DFT results

Calculations on Bi<sub>3</sub>YC<sub>6</sub>N<sub>12</sub> in No. 146 with r2SCAN meta-GGA yield a m<sub>e</sub>* of 0.79 m_e. Calculations on zinc diphosphide (ZnP<sub>2</sub>) in No. 33 with PBEsol+D3(BJ) yield a m<sub>e</sub>* of 0.47 m_e. Calculations on a 2D sheet of ThOHCl in No. 166 (1-layer) with rVV10 yield a m<sub>e</sub>* of 3.20 m_e. Calculations on a 2D sheet of HgHI in No. 1 (1-layer) with r2SCAN+D3(BJ) yield a m<sub>e</sub>* of 0.33 m_e. With r2SCAN+rVV10, we obtain for Al<sub>2</sub>Ga<sub>3</sub>As<sub>3</sub>Sb<sub>2</sub> in No. 8 a m<sub>e</sub>* of 0.19 m_e. With DFT (PBEsol), we obtain for TaSr<sub>2</sub>BaN<sub>3</sub> in No. 38 a m<sub>e</sub>* of 0.71 m_e. With r2SCAN meta-GGA, we obtain for Sb<sub>4</sub>O<sub>2</sub>S<sub>2</sub>TeSe in No. 8 a m<sub>e</sub>* of 0.27 m_e. With LMBJ, we obtain for ZnAgPSO<sub>3</sub> in No. 1 a m<sub>e</sub>* of 0.46 m_e. Calculations on a sheet of Ge2ZrF8 in C2/m (3 layers) with vdW-DF3-opt2 (remark: doubtful) yield a m<sub>e</sub>* of 2.87 m_e. With r2SCAN meta-GGA, we obtain for SnZnAg<sub>2</sub>O<sub>4</sub> in No. 7 (remark: doubtful: the gap is so narrow that the bands may be inverted) a m<sub>e</sub>* of 0.22 m_e. Calculations on Ga<sub>2</sub>AgNaTe<sub>4</sub> in No. 121 with r2SCAN meta-GGA yield a m<sub>e</sub>* of 0.10 m_e. Calculations on a 2D sheet of MgS<sub>2</sub>C<sub>2</sub>O<sub>6</sub>F<sub>6</sub> in No. 148 (1-layer) with vdW-DF2 yield a m<sub>e</sub>* of 0.70 m_e. With SG4, we obtain for PbBeMgGeP<sub>4</sub> in No. 82 a m<sub>e</sub>* of 0.31 m_e. With r2SCAN+SOC, we obtain for AlRbS<sub>2</sub> in No. 40 a m<sub>e</sub>* of 0.39 m_e. With HSE06 hybrid DFT, we obtain for Ag<sub>2</sub>Ba<sub>2</sub>AsSb in No. 187 a m<sub>e</sub>* of 0.07 m_e. Calculations on ThOI<sub>2</sub> in No. 160 with DFT-LDA yield a m<sub>e</sub>* of 0.63 m_e. With r2SCAN meta-GGA, we obtain for Hg<sub>4</sub>Pb<sub>4</sub>Se<sub>7</sub>S in No. 156 a m<sub>e</sub>* of 0.15 m_e. With r2SCAN meta-GGA, we obtain for Zn<sub>2</sub>HgMgTe<sub>3</sub>Se in No. 8 a m<sub>e</sub>* of 0.12 m_e. With WC, we obtain for MoLu<sub>2</sub>O<sub>6</sub> in No. 121 a m<sub>e</sub>* of 2.33 m_e. With DFT (PBEsol), we obtain for the rubidium strontium chloride RbSrCl₃ in #62 a m<sub>e</sub>* of 0.41 m_e. Calculations on zinc orthoarsenite (Zn<sub>3</sub>As<sub>2</sub>O<sub>6</sub>) in No. 14 with HSE06 hybrid DFT (remark: doubtful) yield a m<sub>e</sub>* of 2.01 m_e. With r2SCAN+rVV10, we obtain for PtSn<sub>2</sub>S<sub>6</sub> in No. 12 a m<sub>e</sub>* of 0.46 m_e. Calculations on Al<sub>2</sub>BP<sub>2</sub>As in No. 119 with HSEsol yield a m<sub>e</sub>* of 0.33 m_e. With rMS-RPBEl, we obtain for GaIn<sub>3</sub>ScN<sub>5</sub> in No. 160 a m<sub>e</sub>* of 0.10 m_e.